{"compound": "Pb2Sn2MgTe5", "space_group": "R3m", "method": "DFT (PBEsol)", "remark": "doubtful: the gap is so narrow that the bands may be inverted", "harmonic mean of the directional hole effective masses [m0]": 0.090}
{"compound": "ScIn3S6", "space_group": "R-3", "system": "+1% biaxial strain in the (10-10) plane, other dimensions held", "method": "DFT (r2SCAN)", "remark": "doubtful", "harmonic mean of the directional hole effective masses [m0]": 0.947}
{"compound": "RuInF6", "space_group": "R-3m", "method": "hybrid DFT (HSE06)", "remark": "not the ground state", "harmonic mean of the directional hole effective masses [m0]": 0.409, "highest spin magnetic moment among all atomic sites [Bohr magnetons]": 1.871}
{"compound": "Ba2Y2O5", "space_group": "C2/m", "method": "SCAN", "harmonic mean of the directional hole effective masses [m0]": 1.381}
{"compound": "rhombohedral LaAlO3", "space_group": "R-3c", "system": "+1.2% shear strain between [1-100] and [11-20]", "method": "PBEsol+D3(BJ)", "remark": "doubtful", "harmonic mean of the directional hole effective masses [m0]": 1.488}
{"compound": "high-temperature La2WO6", "system": "under biaxial strain of -0.75% in the (001) plane", "method": "TASK", "harmonic mean of the directional hole effective masses [m0]": 2.763}
{"compound": "Li5HF4", "space_group": "C2/m", "method": "DFT (PBEsol)", "remark": "doubtful", "harmonic mean of the directional hole effective masses [m0]": 2.361}
{"compound": "silicon tetrachloride", "space_group": "I-43m", "system": "at a pressure of 0.5 GPa", "method": "MN15-L", "harmonic mean of the directional hole effective masses [m0]": 2.143}
{"compound": "InSbS2", "space_group": "R3m", "system": "under biaxial strain of +1.5% in the (0001) plane", "method": "r2SCAN+rVV10", "harmonic mean of the directional hole effective masses [m0]": 0.416, "strain energy per atom [meV per atom]": 2.607, "avg. in-plane stress (+ = tension) [GPa]": 1.056}
{"compound": "Cs3ClBr2", "space_group": "P-3m1", "method": "TPSS", "remark": "doubtful", "harmonic mean of the directional hole effective masses [m0]": 2.416}
{"compound": "BaAsO3", "space_group": "Fm-3m", "method": "DFT (PBEsol)", "remark": "doubtful", "harmonic mean of the directional hole effective masses [m0]": 0.638}
{"compound": "SnGeSTe", "space_group": "Pm", "system": "under uniaxial strain of +3% in the [010] direction", "method": "rev-vdW-DF2", "harmonic mean of the directional hole effective masses [m0]": 0.209, "strain energy per atom [meV per atom]": 3.357, "axial stress under uniaxial loading (tensile positive) [GPa]": 1.365}
{"compound": "SnSO3", "space_group": "P2_1/m", "system": "using the PbSO3 cell parameters", "method": "DFT (r2SCAN)", "harmonic mean of the directional hole effective masses [m0]": 1.327}
{"compound": "KVBr6", "space_group": "F-43m", "method": "DFT (r2SCAN)", "remark": "doubtful", "harmonic mean of the directional hole effective masses [m0]": 1.180}
{"compound": "RbKZnSe", "space_group": "F-43m", "method": "AM05+U", "harmonic mean of the directional hole effective masses [m0]": 0.634, "shear modulus (VRH average) [GPa]": 8.89, "Young's modulus (Voigt–Reuss–Hill average) [GPa]": 22.36, "C11 [GPa]": 23.97, "C12 [GPa]": 11.05}
{"compound": "Cu2MnHfS4", "space_group": "Fmm2", "method": "hybrid DFT (HSE06)", "remark": "doubtful", "harmonic mean of the directional hole effective masses [m0]": 1.464}